First-principles data

## low-density a-InGaZnO4 (ρ = 4.75 g/cm³), Ga atom (bonded to 4 O; 3.50 Å from the defect) at interstitial H (charge -1; as H on metal; nearest metals Zn at 1.7 Å, In at 1.9 Å, In at 3.4 Å, Zn at 3.5 Å and Ga at 3.5 Å)
DFT-r2SCAN results
remark: such values missed their lab check; a learned potential made the glass; usually not the lowest form at this charge; includes a lasting rearrangement of the glass
NQCC C_Q for Ga-71: -14.4 MHz
η_Q: 0.87